At the HSE06 level, vanadium (V, which isn't a vacancy) on Si's site next to a vacancy of C in 4H-SiC (space group P63mc) shows an E_bind (positive = bound) for V_Si (q = 0) + Va_C (q = +2) → (V_Si-Va_C) (q = +2) of 0.65 eV, an E_bind (positive = bound) for V_Si (q = 0) + Va_C (q = +1) → (V_Si-Va_C) (q = +1) of 2.00 eV, an E_bind (positive = bound) for V_Si (q = 0) + Va_C (q = 0) → (V_Si-Va_C) (q = 0) of 2.28 eV, an E_bind (positive = bound) for V_Si (q = -1) + Va_C (q = 0) → (V_Si-Va_C) (q = -1) of 2.57 eV and an E_bind (positive = bound) for V_Si (q = -1) + Va_C (q = -1) → (V_Si-Va_C) (q = -2) of 2.75 eV. According to HSE06, La at the Hf position next to Ti at the Hf position in ordered Hf0.5Zr0.5O2 (space group Pc, #7) (an ordered alloy) has an E_bind (positive = bound) for La_Hf (q = 0) + Ti_Hf (q = 0) → (La_Hf-Ti_Hf) (q = 0) of 0.34 eV, an E_bind (positive = bound) for La_Hf (q = -1) + Ti_Hf (q = 0) → (La_Hf-Ti_Hf) (q = -1) of 0.26 eV, an E_bind (positive = bound) for La_Hf (q = -1) + Ti_Hf (q = -1) → (La_Hf-Ti_Hf) (q = -2) of -0.05 eV and an E_bind (positive = bound) for La_Hf (q = -1) + Ti_Hf (q = -2) → (La_Hf-Ti_Hf) (q = -3) of -0.19 eV. At the PBE0 level, Na at the Mg position next to Sc at the Mg position in MgO (space group Fm-3m, #225) shows an E_bind (positive = bound) for Na_Mg (q = -1) + Sc_Mg (q = +1) → (Na_Mg-Sc_Mg) (q = 0) of 0.51 eV. According to HSE06, Mg on Hf's site next to Sr on Hf's site in HfO2 (space group Pca21) (remark: the host may rearrange around Mg_Hf–Sr_Hf(-2)) has an E_bind (positive = bound) for Mg_Hf (q = -2) + Sr_Hf (q = 0) → (Mg_Hf-Sr_Hf) (q = -2) of 1.23 eV. At the HSE06 level, Cl at the Te position next to N at the Te position in zinc blende ZnTe (remark: the host may rearrange around Cl_Te–N_Te(-2); the host may rearrange around Cl_Te(-1)) shows an E_bind (positive = bound) for E_F at the CBM of -0.01 eV. According to r²SCAN, Na at the Ca position next to Na at the Ca position in fluorite CaF2 has an E_bind (positive = bound) for Na_Ca (q = 0) + Na_Ca (q = 0) → (Na_Ca-Na_Ca) (q = 0) of 0.17 eV, an E_bind (positive = bound) for Na_Ca (q = -1) + Na_Ca (q = 0) → (Na_Ca-Na_Ca) (q = -1) of 0.23 eV and an E_bind (positive = bound) for Na_Ca (q = -1) + Na_Ca (q = -1) → (Na_Ca-Na_Ca) (q = -2) of -0.53 eV. At the HSE06 level, a substitutional N atom next to a substitutional Zn atom in diamond cubic Si shows an E_bind (positive = bound) for N_Si (q = +1) + Zn_Si (q = -1) → (N_Si-Zn_Si) (q = 0) of 1.88 eV and an E_bind (positive = bound) for N_Si (q = 0) + Zn_Si (q = -1) → (N_Si-Zn_Si) (q = -1) of 2.09 eV. At the PBE0 level, Hf on Si's site next to a vacancy of Si in β-Si3N4 (space group P63/m) (remark: Hf_Si–v_Si(0) can rearrange into a lower defect; the host may rearrange around Hf_Si–v_Si(0); Hf_Si–v_Si can rearrange into a lower defect; v_Si can rearrange into a lower defect) shows an E_bind (positive = bound) for Hf_Si (q = 0) + Va_Si (q = 0) → (Hf_Si-Va_Si) (q = 0) of 1.82 eV. According to PBE0, B at the Si position next to B at the Si position in HfSiO4 (space group I4_1/amd, #141) has an E_bind (positive = bound) for B_Si (q = -1) + B_Si (q = -1) → (B_Si-B_Si) (q = -2) of -0.15 eV. At the PBE0 level, Sr at the Zr position next to interstitial F in monoclinic ZrO2 (space group P2_1/c, #14) (remark: Sr_Zr–F_i(-1) can rearrange into a lower defect; the host may rearrange around Sr_Zr–F_i(-1); Sr_Zr–F_i can rearrange into a lower defect; the host may rearrange around Sr_Zr(0); F_i can rearrange into a lower defect) shows an E_bind (positive = bound) for Sr_Zr (q = 0) + F_i (q = -1) → (Sr_Zr-F_i) (q = -1) of 2.27 eV. At the PBE0 level, C at the O position next to Hf at the Ga position in β-Ga2O3 shows an E_bind (positive = bound) for C_O (q = 0) + Hf_Ga (q = +1) → (C_O-Hf_Ga) (q = +1) of -0.52 eV and an E_bind (positive = bound) for C_O (q = -2) + Hf_Ga (q = +1) → (C_O-Hf_Ga) (q = -1) of 0.70 eV. At the HSE06 level, Mg on Ga's site next to Zn on Ga's site in zinc-blende GaAs (space group F-43m) shows an E_bind (positive = bound) for E_F at midgap of -0.29 eV and an E_bind (positive = bound) for E_F at the CBM of -0.29 eV.